Simulation summary

Compound  Symmetry  Theory  Remark  E_mix (ref. InBi2 and InSb2, both P6/mmm) [meV per atom]
In2BiSb3  No. 187  DFT-PBEsol  doubtful: the cell and its end members may not have kept one structure  3.169